crystal; functional; remark; frozen-ion inverse interfacial capacitance [m²/F]; EOT increase with ions held fixed [Å]
La₂SiO₅(100) [P2₁/c]/Fe(110) [Im3̄m] stack; r²SCAN+rVV10; "an idealized interface; this method failed its lab check"; -1.0; -0.3
Pca21 ZrO2(100) on P42/mnm MoO2(001); r²SCAN+rVV10; "an idealized interface; this method failed its lab check"; 3.9; 1.4
SiO₂(100) [P4₁2₁2]/Rh(111) [Fm3̄m] stack; r²SCAN+rVV10; "an idealized interface; this method failed its lab check"; -1.5; -0.5
MgAl₂O₄(100) [Fd3̄m]/SrRuO₃(010) [Pnma] stack; r²SCAN+rVV10; "an idealized interface; this method failed its lab check"; 5.1; 1.8
MgF₂(100) [P4₂/mnm]/Co(101̄1) [P6₃/mmc] stack; r²SCAN+rVV10; "an idealized interface; this method failed its lab check"; 1.4; 0.5
LaYO₃(100) [Pnma]/Fe(100) [Im3̄m] stack; r²SCAN+rVV10; "an idealized interface; this method failed its lab check"; -1.5; -0.5
P41212 TeO2(101) on Fm-3m Ag(111); r²SCAN+rVV10; "an idealized interface; this method failed its lab check"; -1.8; -0.6
PbZrO₃(001) [Pbam] (distorted by relaxation)/Rh(100) [Fm3̄m] stack; r²SCAN+rVV10; "an idealized interface; this method failed its lab check"; -1.2; -0.4
P42/nmc HfO2(001) on Pnma SrRuO3(101); r²SCAN+rVV10; "an idealized interface; this method failed its lab check"; 2.3; 0.8
BaTiO₃(110) [P4mm] (distorted by relaxation)/1L-WSe₂ stack; r²SCAN+rVV10; "an idealized interface; this method failed its lab check"; 11.2; 3.9
Ga₂O₃(0001) [R3̄c]/Cu(111) [Fm3̄m] stack; r²SCAN+rVV10; "an idealized interface; this method failed its lab check"; -1.7; -0.6
YOF(011̄2) [R3̄m]/Ag(111) [Fm3̄m] stack; r²SCAN+rVV10; "an idealized interface; this method failed its lab check"; 1.8; 0.6
Ga₂O₃(0001) [R3̄c]/Co(0001) [P6₃/mmc] stack; r²SCAN+rVV10; "an idealized interface; this method failed its lab check"; -1.2; -0.4
La₂O₃(0001) [P3̄m1]/Fe(111) [Im3̄m] stack; r²SCAN+rVV10; "an idealized interface; this method failed its lab check"; -1.1; -0.4
SiO₂/Si₁₋ₓGeₓ (x = 0.25) (001) stack; r²SCAN+rVV10; "an idealized interface; not checked against measurements"; 4.8; 1.6
YF₃(010) [Pnma]/TaC(100) [Fm3̄m] stack; r²SCAN+rVV10; "an idealized interface; this method failed its lab check"; 0.7; 0.2
CaZrO₃(100) [Pnma]/1L-MoS₂ stack; r²SCAN+rVV10; "an idealized interface; this method failed its lab check"; 7.4; 2.5
P63/mmc BN(0001) on Im-3m Fe(110); r²SCAN+rVV10; "an idealized interface; this method failed its lab check"; -4.0; -1.4
La₂O₃(0001) [P3̄m1]/NiAl(111) [Pm3̄m] stack; r²SCAN+rVV10; "carriers leaked into the film; an idealized interface; this method failed its lab check"; -2.1; -0.7
La₂Si₂O₇(001) [P2₁/c]/Ru(101̄0) [P6₃/mmc] stack; r²SCAN+rVV10; "an idealized interface; this method failed its lab check"; 2.2; 0.8
YOF(011̄2) [R3̄m]/Mo₂N(101) [I4₁/amd] stack, which rearranged; r²SCAN+rVV10; "an idealized interface; this method failed its lab check"; 0.0; 0.0
SrF₂(110) [Fm3̄m]/Au(110) [Fm3̄m] stack; r²SCAN+rVV10; "an idealized interface; this method failed its lab check"; 2.5; 0.9
LaLuO₃(100) [Pnma]/Pd(100) [Fm3̄m] stack; r²SCAN+rVV10; "an idealized interface; this method failed its lab check"; -0.7; -0.2
Y₂O₃(110) [Ia3̄]/Mo(110) [Im3̄m] stack; r²SCAN+rVV10; "an idealized interface; this method failed its lab check"; -0.1; 0.0
P-3m1 Ca(OH)2(0001) on Fm-3m Pd(111); r²SCAN+rVV10; "an idealized interface; this method failed its lab check"; -0.4; -0.2
Pbca HfO2(010) on P63/mmc Ru(10-11); r²SCAN+rVV10; "an idealized interface; this method failed its lab check"; -0.8; -0.3
LaAlO₃(101̄4) [R3̄c] (distorted by relaxation)/RuO₂(100) [P4₂/mnm] stack; r²SCAN+rVV10; "an idealized interface; this method failed its lab check"; 1.2; 0.4
YScO₃(001) [Pnma]/Nb(110) [Im3̄m] stack; r²SCAN+rVV10; "carriers leaked into the film; an idealized interface; this method failed its lab check"; -2.4; -0.8
HfO₂(101̄) [P2₁/c]/TiAl(101) [P4/mmm] stack; r²SCAN+rVV10; "an idealized interface; this method failed its lab check"; -0.6; -0.2
Fm-3m MgO(100) on Fm-3m TaN(100), which rearranged; r²SCAN+rVV10; "an idealized interface; this method failed its lab check"; 1.5; 0.5
Si₃N₄(101̄0) [P31c]/Nb(110) [Im3̄m] stack; r²SCAN+rVV10; "an idealized interface; this method failed its lab check"; -1.3; -0.4
Si₃N₄(101̄0) [P31c]/FeCo(110) [Pm3̄m] stack; r²SCAN+rVV10; "an idealized interface; this method failed its lab check"; -1.7; -0.6